Task: estimate the r2SCAN+rVV10 result for a surface O atom (bonded to Si, and to Hf of the adsorbate; 0.4 Å below the adsorbate-free surface's top heavy atom) beside the adsorbed product of the step O-Hf(NEt2)3* → O-Hf(NEt2)(NEtCHMe)* + HNEt2 (earlier: Hf(NEt2)4 binds at O-H and loses NEt2 as HNEt2) on (101) face of alpha-cristobalite SiO2 carrying 4.9 hydroxyls per square nanometre as single silanols (coverage = 0.61/nm2) (remark: the product may have lower forms).
Answer: oxygen–silicon bond length 1.59 Å and distance from surface O to the bonded Hf atom of the adsorbate 2.00 Å